Hf3ZrN4 (Cmmm), neutral Zr vacancy, under +0.75% of biaxial strain in the (001) plane ({110} on the underlying cubic axes), 32-atom cell by PBEsol -> density of states within about 0.4 eV of the Fermi level 0.265 states/eV per atom
orthorhombic KNbO₃, neutral K vacancy, simulation box of 30 atoms by r2SCAN -> mean outward shift of the defect site's first shell of neighbours 0.028 Å, largest shift of a host atom 0.046 Å
epsilon-FeSi(001) slab, film thickness 8.8 Å by PBEsol (remark: doubtful) -> surface energy 2.7 J/m²
Tl₂CrMnCl₆ (P4/mmm, no. 123), O substitutional on Cl (next to 2 Cr), x_O = 16.7% by PBE -> lattice constant c 10.29 Å, mean distance from the doped site to its 2 nearest neighbours 2.190 Å, change in volume per atom -9.659 %
MoN (P6₃/mmc, no. 194), W substitutional on Mo (site 1 of 2), x_W = 25% by LDA -> density of states within about 0.4 eV of the Fermi level 0.385 states/eV per atom
Hg₂ZnS₂Se(11-20) slab (P3m1, no. 156), film thickness 8.3 Å by PBEsol+D3(BJ) -> ionization potential 5.7 eV
ZrTe₂ (P-3m1, no. 164), 2D slab, 2-layer by PW91 -> density of states within about 0.2 eV of the Fermi level 0.312 states/eV per atom
VMoGe₄ (P2₁/m, no. 11) by PBEsol -> lattice constant a 6.304 Å, lattice constant b 3.396 Å, lattice constant c 8.534 Å, density 7.951 g/cm³, mean distance to the nearest neighbour 2.557 Å, β of the conventional cell 90.06 °
CrSiTe3 (R-3), sheet, 3 layers by LDA -> largest spin moment on one atom 3.568 μB
VTiSi₂(010) slab (Cmmm, no. 65), film thickness 4.2 Å by PBEsol -> density of states within about 0.2 eV of the Fermi level 0.827 states/eV per atom
ordered Ge₀.₃Si₀.₇ (Cm, no. 8) by PBE -> lattice constant a 6.808 Å, lattice constant b 3.932 Å, lattice constant c 16.18 Å
δ-HfN, neutral C at an interstitial site, simulation box of 32 atoms by PBEsol -> largest shift of a host atom 1.402 Å
W₂MoN₃ (P-6m2, no. 187) by PBEsol -> lattice constant a 2.848 Å, lattice constant c 8.595 Å
monoclinic GaAlO3 (C2/m), (100) surface, 5.8 Å film by PBEsol -> ionization potential 6.9 eV
Mg2TiGeO6 (R3) by PBE+U -> volume 11 Å³ per atom
TaWN₂(11-20) slab (P3m1, no. 156), film thickness 9.1 Å by PBEsol -> density of states within about 0.2 eV of the Fermi level 0.422 states/eV per atom